DFT results

WN [Pm-3m], Cl trapped at a vacancy of N, Cl next to 4 W and 8 N
functional: r²SCAN+rVV10 on rescaled r²SCAN geometries
remark: not checked against measurements; the lowest interstitial has a host atom off its site, which may take a high barrier to reach; in the undisturbed crystal it would dissolve less, bind to vacancies much more strongly and perhaps move faster
binding energy of interstitial Cl to the vacancy (positive if they attract, without zero-point energy): 3.15 eV
binding energy of interstitial Cl to the vacancy (positive if they attract, with zero-point energy from r2SCAN): 3.15 eV

SiC (silicon carbide) [P6<sub>3</sub>mc], Si-site Mg at the Si-core Frank partial dislocation of vacancy character, 4H polytype, b = 1/4[0001], line direction ⟨11-20⟩, fault plane (0001), lowest-energy core found, one defect every 12.3 Å along the line
functional: r²SCAN
remark: not checked against measurements
transition level above the bulk valence band (+1/0, at the core): 0.62 eV
transition level above the bulk valence band (0/-1, at the core): 1.32 eV
transition level above the bulk valence band (+1/0, in the bulk): 0.06 eV
transition level above the bulk valence band (0/-1, in the bulk): 0.43 eV
transition level above the bulk valence band (-1/-2, in the bulk): 0.89 eV

Ge(110), with one H on each top Ge atom, etch step (*Ge)(*GeH)GeBr2 + Br(g) → (*GeH)GeBr3 + *Ge• (Br• breaking the Ge-Ge back bond; once the site has reacted with 1 HBr), 1.36 nm² cell
functional: HSE06-D3(BJ)//r²SCAN+rVV10 with a ωB97M-V cluster correction
remark: not checked against measurements; without the halogen atom's spin-orbit coupling
reaction energy (from the separated reactants to the product): -2.24 eV

Ru(0001), with a quarter layer of O in hcp hollows (2×2), gain peak (mostly the antisymmetric deformation of CH3 bonded to N; the higher in wavenumber of 2 such) in the infrared difference spectrum (after less before, reacting groups only, field normal to the surface, 20 cm-1 line width) of the step Ti(NMe2)4 → Ti(NMe2)3* + NMe2*, cell covering 1.0 square nanometres
functional: r²SCAN+rVV10
remark: such values missed their lab check in r2SCAN+rVV10; the product may have lower forms
harmonic wavenumber: 1497 cm-1

Ge–Ge bond-breaking reaction between OH⁻ and Ge(SiH<sub>3</sub>)<sub>2</sub>(OH)-GeH<sub>3</sub>, a cluster model for SiGe, in water, 3 additional explicit water molecules, 1 M etchant, associative mechanism
functional: B3LYP-D4/C-PCM
remark: this method missed its lab check; ωB97M-V's barriers for Ge and SiGe are far above those from measured etch rates
Gibbs energy rise at 25 °C (between the two points that set ωB97M-V's barrier): 88.3 kJ/mol

Hf(NMe2)4 adsorbed on bare tetragonal SrTiO3(001), TiO2-ended, adsorbed without dissociation, 0.83/nm²
functional: rev-vdW-DF2//r²SCAN+rVV10
remark: not checked against measurements; partly dissociated, with a bond stretched by over 18%; the real surface's reconstruction is left out; at best metastable, as a reacted form is lower in r2SCAN+rVV10; a bond of the surface opens
adsorption energy (negative if bound): -3.70 eV

loss of one H atom from adsorbed CH<sub>3</sub>CHCH<sub>2</sub> to the Al/Ru-terminated RuAl(110) surface, leaving CH<sub>3</sub>CHCH* and H*
functional: rev-vdW-DF2
remark: this method missed its lab check
activation barrier from the adsorbed reactant: 0.24 eV
energy of the transition state relative to the gas-phase reactant: -1.12 eV

monoclinic hafnium oxide [P2<sub>1</sub>/c], (Zr<sub>Hf</sub>–Ba<sub>Hf</sub>) defect complex, charge -1, spin 1/2, about C1 symmetry, nucleus: Zr with 7 O at 1.93 to 2.28 Å, part of the defect, 4.68 Å from the atom with the most spin
functional: PBEsol on HSE06 geometries
remark: this charge is never the stable one; the isotropic part lacks core polarization
axial ⁹¹Zr hyperfine coupling b (A∥ = a + 2b): -0.08 MHz

wurtzite ZnO [P63mc], Li on Zn's site next to Li on Zn's site, charge -1, spin 1/2, about C1 symmetry, nucleus: Zn with 4 O at 1.95 to 1.98 Å, 1.98 Å from the atom with the most spin
functional: PBEsol on HSE06 geometries
remark: the isotropic part lacks core polarization
isotropic ⁶⁷Zn hyperfine coupling a: -16.2 MHz
axial ⁶⁷Zn hyperfine coupling b (A∥ = a + 2b): -2.45 MHz

AlAs (F-43m) with Si on 6.25% of the Al sites (1.4×10²¹ cm⁻³), periodic array of neutral dopants, at the undoped r2SCAN lattice, no spin-orbit coupling
functional: LAK on r²SCAN geometries
remark: not checked against measurements
Fermi level above the conduction band edge (undoped host with as many electrons in jellium): 0.446 eV

bare Rh(111), surface Rh atom (bonded to 9 Rh, and to I of the adsorbate; 0.1 Å above the adsorbate-free surface's top heavy atom; one of 7 alike) beside intact adsorbed TiI4, coverage 1.01 per nm²
functional: r²SCAN ΔSCF on r²SCAN+rVV10 geometries
remark: its lab check passed, but had no case like this; partly dissociated, with a bond stretched by over 18%; at best metastable, as a reacted form is lower
core-level Rh 3d5/2 binding energy (from the Fermi level, calibrated to one measured line): 306.85 eV
core-level Rh 3d5/2 binding-energy shift (relative to the substrate's own line): -0.37 eV
initial-state part of the Rh 3d5/2 shift (relative to the substrate's own line): -0.45 eV
final-state (screening) part of the Rh 3d5/2 shift (relative to the substrate's own line): 0.08 eV

Co [Fm-3m], C-C pair (interstitial C), 108-site supercell, 2.68 Å apart, sharing 2 host neighbours, each C beside 6 Co
functional: PBEsol on rescaled r²SCAN geometries
remark: not checked against measurements
binding energy (positive if they attract): -0.156 eV

layered hexagonal GaN alloyed with Li and Ti (8.33% and 16.7% of the cation sublattice, respectively), flat layers imposed, σ = 0, single SQS configuration, Ga<sub>36</sub>Ti<sub>8</sub>Li<sub>4</sub>N<sub>48</sub>
functional: r²SCAN
remark: not checked against measurements
lattice constant a: 3.351 Å
lattice constant c: 4.557 Å

amorphous multicomponent oxide with In, Ga and Zn cations in a mole ratio of 3:1:2, nearest metal to an H on metal at interstitial H (charge -1)
functional: r²SCAN ΔSCF
remark: not checked against measurements; a learned potential made the glass; some sites include a lasting rearrangement of the glass; most sites probably have a lower form
scatter (1σ) of the core-level In 3d binding-energy shift (over 10 sites where that is In): 0.19 eV

β-gallium oxide, (N<sub>O</sub>–Li<sub>Ga</sub>) defect complex, charge +2, spin 1/2, on the Ga site with 4 O at a mean 1.84 Å and the O site with 3 Ga at a mean 1.87 Å, about C1 symmetry, nucleus: O with 4 Ga at 1.88 to 2.10 Å, 3.63 Å from the atom with the most spin
functional: DD-PBE0 on HSE06 geometries
isotropic ¹⁷O hyperfine coupling a: -6.65 MHz
axial ¹⁷O hyperfine coupling b (A∥ = a + 2b): -1.20 MHz
quadrupole coupling eQVzz/h of ¹⁷O: -2.48 MHz
net spin on the atom (in its Voronoi cell): 0.007 electrons

AuAl2 [Fm-3m], Be migration by the vacancy mechanism, on Al's site, paired with a vacancy of Al
functional: PBEsol on r²SCAN geometries
remark: not checked against measurements; activation energies built on it missed their lab check
migration barrier (in all three dimensions): 1.11 eV
top of the highest hop in which the guest moves (above the lowest guest-vacancy pair): 1.11 eV

amorphous multicomponent oxide with In, Ga and Zn cations in a mole ratio of 2:1:1, O atom (bonded to 2 In, 1 Ga and 1 Zn; 3.83 Å from the defect) at an O vacancy (charge 0; the missing O was bonded to 3 In and 1 Zn; nearest metals In at 1.8 Å, Zn at 2.1 Å, In at 2.3 Å, In at 2.3 Å and Ga at 3.3 Å)
functional: r²SCAN
remark: such values missed their lab check; a learned potential made the glass
quadrupole coupling C_Q of ¹⁷O: -2.79 MHz
field-gradient asymmetry η: 0.79

WSi<sub>2</sub> (tungsten disilicide) [I4/mmm], Ga diffusion via vacancies, substitutional on the Si site, paired with V_Si
functional: PBEsol on r²SCAN geometries
remark: the same calculation in r2SCAN missed its lab check; may not be converged with the cell's size
activation energy of diffusion at a fixed vacancy concentration: 0.82 eV

amorphous multicomponent oxide with In, Ga and Zn cations in a mole ratio of 2:1:2, Zn atom (bonded to 4 O; to 5 O without the defect; 3.99 Å from the defect) at an O vacancy holding two H (charge 0; as two H on metals; the missing O was bonded to 2 In and 1 Zn; nearest metals Zn at 2.0 Å, In at 2.1 Å, Zn at 2.9 Å, In at 3.1 Å and Zn at 3.4 Å)
functional: LAK on r²SCAN geometries
remark: such values missed their lab check; a learned potential made the glass; includes a lasting rearrangement of the glass
quadrupole coupling C_Q of ⁶⁷Zn: -25.7 MHz

tetragonal lead titanate [P4mm], Ir<sub>Ti</sub>
functional: HSE
distance from the Ir atom to its nearest neighbour, O (charge -1): 2.02 Å
displacement of the Ir atom from the lattice site (charge -1): 0.38 Å
distance from the Ir atom to its nearest neighbour, O (charge -3): 2.01 Å
displacement of the Ir atom from the lattice site (charge -3): 0.29 Å

diffusion of the pair of substitutional S and a vacancy on Si sites along the coincidence interface of C54 TiSi2(001) with Si-terminated 3C-SiC(111), 3:7 surface cell match, 10.7° rotation, SiC strained by 1.6% and 1%, a < b < c setting
functional: GGA-PBEsol
remark: the same calculation in r2SCAN missed its lab check; an idealized interface
segregation energy from the same defect in bulk TiSi2 (negative if bound): -2.35 eV

CdTe (cadmium telluride), Ru<sub>Cd</sub>, μ<sub>tot</sub>(q = +2) = 0 μB, μ<sub>tot</sub>(q = +1) = 1 μB
functional: HISS
mass-weighted displacement ΔQ between the charge states (+2/+1): 5.53 amu^½ Å
largest displacement of an atom between the charge states (+2/+1): 0.21 Å

vapor-phase conversion of WH<sub>2</sub>Br<sub>3</sub> and BH<sub>3</sub> into WH<sub>3</sub>Br<sub>2</sub> and BH<sub>2</sub>Br by exchange of ligands
functional: collision-limit rate theory on ωB97M-V//ωB97X-D3(BJ)
remark: not checked against measurements; no saddle was found, and the real rate may be far lower; strong spin-orbit coupling is left out
log10 of an upper bound on the reaction probability per collision (100 °C, high-pressure limit): -2.9
log10 of an upper bound on the reaction probability per collision (200 °C, high-pressure limit): -2.2
log10 of an upper bound on the reaction probability per collision (300 °C, high-pressure limit): -1.7
log10 of an upper bound on the reaction probability per collision (400 °C, high-pressure limit): -1.4

P21/c HfO<sub>2</sub> with 6.25% of the cations replaced by Ba and 6.25% by W, σ = 0, single SQS configuration, Hf<sub>28</sub>Ba<sub>2</sub>W<sub>2</sub>O<sub>64</sub>
functional: LDA
remark: not checked against measurements
shortest edge of the pseudocubic cell: 5.098 Å
middle edge of the pseudocubic cell: 5.184 Å
longest edge of the pseudocubic cell: 5.245 Å

monoclinic ZrO2 [P21/c], Nb on Zr's site next to Y on Zr's site, charge -1, spin 1/2, about C1 symmetry, nucleus: Zr with 7 O at 2.05 to 2.28 Å, 3.42 Å from the atom with the most spin
functional: HSE
net spin on the atom (in its Voronoi cell): 0.007 electrons
net s spin on the atom (in its PAW sphere): 0.002 electrons
net d spin on the atom (in its PAW sphere): 0.005 electrons

an O vacancy near the interface of SiO2 on Si(110), 2.4 Å into the amorphous SiO2 from interface 1, at a site bonded to 2 Si
functional: HSE
remark: one site in one model; this method missed its lab check
isotropic Si-29 hyperfine coupling of the atom with the most spin (charge state +1): -1106.6 MHz

amorphous Si2N2O, reaction Si-N + CH3OH → Si-OCH3 + H-N of one molecule with one Si-N bond, at one 1.69 Å bond picked as typical, with the attacked Si bonded to 1 O and 3 N, and the leaving N to 3 Si at angles of 90° and 156° to the bond
functional: transition-state theory on r²SCAN+rVV10
remark: not checked against measurements; a learned potential made the glass; other bonds change too; includes the molecule's move from another atom, where it may react more easily; the attacked bond doesn't fully break; no tunnelling or back reaction
log10 of the prefactor in s⁻¹ (including the zero-point term, 25 °C): 14.8
log10 of the rate constant in s⁻¹ (once the molecule is beside the bond, 400 °C): 1.0
log10 of the prefactor in s⁻¹ (including the zero-point term, 400 °C): 13.8
log10 of the rate constant in s⁻¹ (once the molecule is beside the bond, 900 °C): 6.2
log10 of the prefactor in s⁻¹ (including the zero-point term, 900 °C): 13.5

an extra Sn atom in amorphous ZrO2, charge +1, mean over cells' lowest sites
functional: r²SCAN
remark: a learned potential made the glass; charge or spin leaves the guest in some cells
Bader charge of Sn: 1.24 e
net spin moment: 1 μB

F-terminated Si(100)-(2×1), one F per dimer atom, etch step (*Si)SiF3 → *SiF + SiF2(g) (SiF2 leaving; once the site has reacted with 2 F2; Ge in place of one of the site's Si neighbours), simulation cell with a 1.18 nm² cross-section parallel to the surface
functional: RPBE//r²SCAN+rVV10
remark: r2SCAN+rVV10 missed its lab check on barriers
reverse barrier (from the adsorbed products): 0.25 eV

a Si dangling bond (backed by three N) near the interface of Si3N4 on the polar faces of Al0.25Ga0.75N, 1.0 Å into the amorphous Si3N4 from interface 2, the N face, (000-1), of Al0.25Ga0.75N against Si3N4, total charge 0, reaction: Si-H + NH3 → Si-NH2 + H2
functional: HSE06 + transition-state theory with a kT/h prefactor
remark: one path at one site in one model; not checked against measurements
log10 of the zero-point-corrected forward rate per second (at 125 °C): -11.1
log10 of the zero-point-corrected forward rate per second (at 400 °C): -1.1
log10 of the zero-point-corrected reverse rate per second (at 125 °C): -2.8
log10 of the zero-point-corrected reverse rate per second (at 400 °C): 3.8

elementary step Al(CH<sub>3</sub>)I<sub>2</sub>* + * → Al(CH<sub>3</sub>)I* + I* on Mo(110)
functional: harmonic transition-state theory on optB88-vdW//rev-vdW-DF2
remark: the same calculation in rev-vdW-DF2 missed its lab check on barriers; an adsorbate has partly split; a pose with a barely broken bond is lower
log10 of the backward rate constant in s⁻¹ (300 °C, per site at unit coverages): 9.2

Zn-doped 3C-SiC (F-43m) with 3.12% of the C sites substituted (1.5×10²¹ cm⁻³), neutral dopants in a periodic supercell, undoped r2SCAN lattice parameters, without SOC
functional: HSE06 on r²SCAN geometries
remark: not checked against measurements
shift on doping of the lowest level into which the conduction band edge splits (minority spin): -0.039 eV
spectral weight of the lowest level into which the conduction band edge splits (minority spin): 30 %
shift on doping of the second-lowest level into which the conduction band edge splits (minority spin): 0.175 eV
spectral weight of the second-lowest level into which the conduction band edge splits (minority spin): 65 %